Calculated properties

r2SCAN+rVV10 predicts that adsorbed IF5 on bare Cu(111) (coverage 1.14 per nm², intact) (remark: this method missed its lab check; partly dissociated, with a bond stretched by over 18%) has an adsorption energy (negative if bound) of -2.78 eV.
HSE06-D3//r2SCAN+rVV10 predicts that SiMe3Cl adsorbed on hydroxylated anatase TiO2(001), with 4.7 terminal OH per nm² (coverage 0.78 per nm², intact) (remark: not checked against measurements; the real surface's reconstruction is left out) has an adsorption energy (negative if bound) of -0.76 eV.
rev-vdW-DF2 gives adsorbed HF on bare Ir(111) (coverage 0.98 per nm², intact) (remark: the same calculation in r2SCAN+rVV10 missed its lab check) an adsorption energy (negative if bound) of -0.17 eV.
rev-vdW-DF2//r2SCAN+rVV10 gives InMe3 adsorbed on bare monoclinic ZrO2(-111) (coverage 0.75 per nm², intact) (remark: not checked against measurements) an adsorption energy (negative if bound) of -1.14 eV.
ωB97M-V//r2SCAN+rVV10 predicts that AlMe2Cl adsorbed on α-quartz SiO2(10-10) with 7.6 vicinal silanols per nm² (coverage 0.76 per nm², intact) (remark: the same calculation in r2SCAN+rVV10 missed its lab check; counts from the monomer, though the vapour can be largely dimers) has an adsorption energy (negative if bound) of -1.38 eV.
r2SCAN+rVV10 gives SF6 adsorbed on H-terminated 4H-SiC(0001), with one H on each top Si atom (coverage 1.02 per nm², intact) (remark: not checked against measurements) an adsorption energy (negative if bound) of -0.17 eV.
r2SCAN+rVV10 gives the GeCl4/Si(100) adsorption system, bare p(2×2) substrate with buckled dimers (coverage 0.85 per nm², intact) (remark: this method missed its lab check; at best metastable, as a reacted form is lower in r2SCAN+rVV10) an adsorption energy (negative if bound) of -0.46 eV.
ωB97M-V//r2SCAN+rVV10 predicts that RuCp2 adsorbed on hydroxylated wurtzite ZnO(0001), with 5.6 bridging OH per nm² (coverage 0.92 per nm², intact) (remark: not checked against measurements; the slab has an unscreened polarization field) has an adsorption energy (negative if bound) of -0.80 eV.
ωB97M-V//r2SCAN+rVV10 predicts that Zr(NMe2)4 adsorbed on amorphous InGaZnO4 with 6.9 OH per nm² (coverage 0.86 per nm², intact) (remark: not checked against measurements; one small patch, and a learned potential made the glass; the surface is metastable, as it has a lower form; at best metastable, as a reacted form is lower in r2SCAN+rVV10) has an adsorption energy (negative if bound) of -2.74 eV.
rev-vdW-DF2//r2SCAN+rVV10 predicts that adsorbed TiCl4 on hydroxylated bixbyite-type In2O3(111), 3.4 bridging OH/nm² (coverage 0.56 per nm², intact) (remark: not checked against measurements; a bond of the surface opens) has an adsorption energy (negative if bound) of -2.09 eV.
RPBE-D3//r2SCAN+rVV10 gives adsorption structure of HfCl4 on bare, non-hydroxylated β-Si3N4(10-10) (coverage 0.76 per nm², intact) (remark: not checked against measurements; partly dissociated, with a bond stretched by over 18%; at best metastable, as a reacted form is lower in r2SCAN+rVV10) an adsorption energy (negative if bound) of -1.79 eV.
r2SCAN+rVV10 predicts that Si2H6 adsorbed on bare W(110) (coverage 0.88 per nm², intact) (remark: this method missed its lab check; partly dissociated, with a bond stretched by over 18%; at best metastable, as a reacted form is lower in r2SCAN+rVV10) has an adsorption energy (negative if bound) of -5.43 eV.